First-principles data

compound & space group & case & theory & remark & result \\
\hline
cupric oxide & No. 131 & (001) biaxial strain, ε∥ = -2.25%, ε⊥ = 0 & PBE+D3(BJ) & - & density of states within about 0.2 eV of the Fermi level 0.547 states/eV per atom; mean Fermi velocity 3.034 10⁵ m/s \\
ordered Mg0.4Zn0.6O & No. 160 & biaxial ε∥ = +2.4%, (0001) plane & PBEsol & - & volume 12 Å³/atom \\
ordered Zn0.5Cd0.5Se0.25Te0.75 & No. 5 & - & r²SCAN & - & lowest optical phonon at the zone centre (negative if imaginary) 44.60 cm⁻¹ \\
MoSSe & No. 156 & - & GFN1-xTB (tight binding) & doubtful: it relaxed to a cell whose proportions differ from the given one's by over 8% & volume 19 Å³/atom \\
Co4Ta4Si7 & I4/mmm & - & PBE & - & net moment 0.0 μB/atom \\
NbW6MoPt4 & Pm & +2% biaxial strain in the (010) plane, other dimensions held & SevenNet-l3i5 (machine-learned potential) & - & energy relative to the unstrained cell 22.66 meV/atom; mean in-plane stress, positive in tension 10.63 GPa \\
ordered Mg0.6Zn0.4O & No. 166 & - & LAK & - & hole mass (harmonic mean over directions) 1.270 m_e \\
antimony telluride & - & 2D sheet & HSE06 & - & electron affinity 4.0 eV \\
ordered Sn0.2Si0.8 & No. 166 & (10-10) biaxial strain, ε∥ = +2.4%, ε⊥ = 0 & revPBE & doubtful: the gap is so narrow that the bands may be crossed or inverted & calculated band gap 0.0 eV \\
NiRh & No. 166 & fixed CoNi cell & WC & - & net moment 0.0 μB/atom \\
ordered CuAl0.5Ga0.5O2 & No. 44 & biaxial ε∥ = +0.5%, (001) plane & r²SCAN & - & lattice constant a 2.921 Å; lattice constant b 22.89 Å; lattice constant c 5.033 Å; density 5.682 g/cm³; mean distance to the nearest neighbour 1.888 Å; shortest distance from Cu to its first shell of neighbours 1.866 Å \\
PdZnO2 & No. 53 & biaxial ε∥ = +1%, (010) plane & HSE06@PBE & - & calculated smallest direct gap 2.809 eV \\
ordered GaTe0.25Se0.25S0.5 & No. 6 & - & PET-OMat-S (machine-learned potential) & - & lowest optical phonon at the zone centre (negative if imaginary) 47.88 cm⁻¹ \\
K2PtBr4 & P4/mmm & +2.4% biaxial strain in the (001) plane & PBE & - & volume 37 Å³/atom \\
CdZnO2 & Cm & -0.75% biaxial strain in the (001) plane & PBE & - & volume 14 Å³/atom \\
CsCl-type lithium auride & - & - & LDA & - & volume 14 Å³/atom \\